DFT results

When Nb2Zn [P4/nmm, #129] is calculated with r²SCAN (remark: without LO-TO splitting), the highest optical phonon frequency at Γ is 211 cm⁻¹. When CuAl3P2Se2 [P-4m2, #115] (under biaxial strain of +2% in the (001) plane) is calculated with PBEsol (remark: without LO-TO splitting), the highest optical phonon frequency at Γ is 429 cm⁻¹. When In4AsPBi2 [I-4, #82] is calculated with PET-MAD-S 1.6 (machine-learned potential) (remark: without LO-TO splitting), the highest optical phonon frequency at Γ is 290 cm⁻¹. We ran PBEsol on Na2AuAs [Cmcm, #63] (remark: without LO-TO splitting) and found that its highest optical phonon frequency at Γ is 233 cm⁻¹. We ran MACE-MPA-0 (machine-learned potential) on Ag2BiGaS4 [I-4] (remark: without LO-TO splitting) and found that its highest optical phonon frequency at Γ is 284 cm⁻¹. When InSbSeTe2 [C2/m, #12] (+3% [010] uniaxial strain) is calculated with rVV10 (remark: without LO-TO splitting), the highest optical phonon frequency at Γ is 162 cm⁻¹. We ran vdW-DF3-opt1 on 1T-HfSe2 [P-3m1] (remark: without LO-TO splitting) and found that its highest optical phonon frequency at Γ is 216 cm⁻¹. We ran r²SCAN on BaHOCl [P6_3mc, #186] (remark: without LO-TO splitting) and found that its highest optical phonon frequency at Γ is 3770 cm⁻¹. We ran PBEsol on Pt9CdIn2 [P-3m1, #164] (remark: without LO-TO splitting) and found that its highest optical phonon frequency at Γ is 189 cm⁻¹. When MgRhCuGa [F-43m] is calculated with PBEsol (remark: without LO-TO splitting), the highest optical phonon frequency at Γ is 309 cm⁻¹. We ran PET-OMAD-S+D3(BJ) (machine-learned potential) on TiOsIrAl [F-43m, #216] (remark: without LO-TO splitting) and found that its highest optical phonon frequency at Γ is 344 cm⁻¹. We ran HSE12s on V5Si [Cmmm] (remark: without LO-TO splitting) and found that its highest optical phonon frequency at Γ is 428 cm⁻¹.